Calculations on the (0001) face of hexagonal WSe2 (tungsten diselenide) [P63mc, #186] (outermost layer Se, subsurface W, Se and Se, from the bulk band edges) with HSE06 yield a CBM depth below vacuum of 3.69 eV. In experiments on WSe2 (P63/mmc), the electron affinity is 4 eV (n-type).
Calculations on the (101) face of chalcopyrite cadmium germanium phosphide [I-42d, #122] (outermost layer a half-occupied layer of P, subsurface Cd) with r2SCAN yield a γ_avg of 0.81 J/m², a depth of empty surface states below the conduction band minimum of 0.75 eV and a mean direction-averaged surface stress (tensile positive) of 2.4 N/m.
With r²SCAN+rVV10, we obtain for the (0001) face of hexagonal InTe (indium monotelluride) [P63/mmc, #194] (outermost layer Te, subsurface In, from the bulk band edges) a CBM depth below vacuum of 4.22 eV.
With PBE0, we obtain for F on O's site next to Ti on Zr's site in monoclinic ZrO2 [P21/c] a (+/0) charge transition level above the VBM of 3.77 eV and a (0/-) charge transition level above the VBM of 5.20 eV.
With r²SCAN+rVV10, we obtain for trigonal Nb3SeI7 [P3m1, #156] a bulk layer spacing d of 6.81 Å and a closest interlayer contact distance of 3.82 Å.
Calculations on the H interstitial (H_i) in orthorhombic Sr2YAlTe5 [Cmc21, #36] (growth conditions giving the lowest defect formation energy) with r²SCAN+rVV10 with HSE06 band edges yield an E_form at the VBM (q = +1) of 0.88 eV and an E_form at the VBM (q = -1) of 2.45 eV.
With r2SCAN, we obtain for the (110) face of C15 ScAl2 (outermost layer a half-occupied layer of Al, subsurface ScAl) an outward relaxation of surface Al atoms relative to the slab center of -0.13 Å.
With r²SCAN+rVV10 with HSE06 band edges, we obtain for Zr on Ac's site in Ac3Si2S8I [C2/c] (site 8f at 0.2 0.38 0.68, in the growth that favours it most) an E_form at the VBM (q = +1) of -0.33 eV, an E_form at the VBM (q = 0) of 1.73 eV, an E_form at the VBM (q = -1) of 4.88 eV, an E_form at the VBM (q = -2) of 9.08 eV and an E_form at the VBM (q = -3) of 13.24 eV.
Calculations on a Ge-for-Ga substitution (GeGa) in beta-gallium oxide (Wyckoff position 4i (0.09, 0, 0.29), at the chemical potential limit that most favours the defect) with r²SCAN with HSE06 band edges (remark: further charges may be stable) yield an E_form at the VBM (q = +1) of -3.04 eV and an E_form at the VBM (q = 0) of 1.11 eV.
With r²SCAN with HSE06 band edges, we obtain for Al on Ge's site in Mg2GeS4 [Pnma] a (0/-) charge transition level above the VBM of 0.74 eV and a (0/-) charge transition level below the CBM of 2.76 eV.
Calculations on the (010) surface of C8H12MgN2O8 [P21/c] (ending in O (out of CO) over O, half a plane of H, C (out of CO), 2 C, 2 H, CH3ON, MgO2, CH3ON, 2 H, 2 C, CO, O, 2 H, O, CO and 2 C) with r²SCAN+rVV10 yield an outward relaxation of surface O atoms relative to the slab center of -1.21 Å.
Calculations on the (10-14) face of rhombohedral KYbS2 [R-3m, #166] (outermost layer S, subsurface KYb) with r2SCAN yield a WF of 4.77 eV.